| crystal | space group | case | functional | remark | result | experimental value |
|---|---|---|---|---|---|---|
| Mg6Zn11As2Te14 | Fmm2 | - | DFT (r2SCAN) | - | heat of formation -0.7 eV atom⁻¹ | - |
| orthorhombic GaFe₄B₄ | Immm | - | DFT (r2SCAN) | - | rigidity modulus 129 GPa; elastic modulus (E) 326 GPa | - |
| cubic Pb₂₆CsSe₂₆F | Fm3̄m | (2 1 0) slab | DFT (r2SCAN) | - | γ_surf 0.3 J/m² | - |
| tetragonal Mo₅Si₃ | - | (0 0 1) slab | DFT (r2SCAN) | - | γ_surf 2.4 J/m² | - |
| rhombohedral Al₁₆Mg₈O₃₁ | R3m | - | DFT (r2SCAN) | - | bulk modulus K 190 GPa | - |
| AcPdTl | P-62m | (11-21) surface | RPBE | - | RPBE adsorption energy of C 3.36 eV; CH₃ adsorption energy (RPBE) 0.70 eV; RPBE adsorption energy of C relative to that of CH₃ 2.65 eV | - |
| orthorhombic IrSnZnMgSbO₈ | P2₁2₁2₁ | (0 1 1) slab | DFT (r2SCAN) | perhaps lowered by a distortion | γ_surf 1.3 J/m² | - |
| cubic Ca₃NF₃ | Pm3̄m | - | r²SCAN+rVV10 | - | magnetic moment per atom 0.0 μB/atom | - |
| trigonal Mo₂ZrO₈ | P3̄1c | - | r²SCAN+rVV10 | - | bulk modulus K 35 GPa | bulk modulus 17 GPa (α) |
| rhombohedral HfLuLi₂N₃ | R3m | - | DFT (r2SCAN) | - | volumetric mass density 8.87 g/cc; signed distance to the hull of all other phases (positive above) 33 meV atom⁻¹; cohesive energy 5.56 eV atom⁻¹ | - |
| chalcopyrite ZnSiAs₂ | - | elements: As and Zn | DFT (r2SCAN) | - | formation energy E_f of the most favorable As–Zn swap defect 3.33 eV | - |
| tetragonal Al₈Ta₃Ti | P4/mmm | - | DFT (r2SCAN) | - | rigidity modulus 105 GPa; elastic modulus (E) 253 GPa | - |